DFT results

According to r²SCAN, HfGe (Cmcm) has a Vzz(Hf) of -3.76 ×10²¹ V/m², a quadrupole asymmetry parameter for hafnium of 0.17, a magnitude of the Hf quadrupole coupling constant of 306 MHz, a max. NQR freq. (Hf) of 65.5 MHz, a Vzz(Ge) of -6.47 ×10²¹ V/m² and a quadrupole asymmetry parameter for germanium of 0.57. According to r2SCAN+rVV10, KLiZrCl6 (P-31c) has a Vzz(Cl) of 5.57 ×10²¹ V/m², a quadrupole asymmetry parameter for chlorine of 0.21, a magnitude of the Cl quadrupole coupling constant of 11.0 MHz and a max. NQR freq. (Cl) of 5.54 MHz. At the r²SCAN level, Ti3CuZn2 (P4/mmm) shows a Vzz(Cu) of -3.45 ×10²¹ V/m², a quadrupole asymmetry parameter for copper of 0.00, a magnitude of the Cu quadrupole coupling constant of 18.3 MHz, a max. NQR freq. (Cu) of 9.17 MHz, a Vzz(Zn) of -4.35 ×10²¹ V/m² and a quadrupole asymmetry parameter for zinc of 0.00. At the r2SCAN+rVV10 level, Sr2OIF (Cmme) shows a Vzz(Sr) of 9.15 ×10²¹ V/m², a quadrupole asymmetry parameter for strontium of 0.08, a magnitude of the Sr quadrupole coupling constant of 67.5 MHz, a max. NQR freq. (Sr) of 11.2 MHz, a Vzz(O) of 1.63 ×10²¹ V/m² and a quadrupole asymmetry parameter for oxygen of 0.70.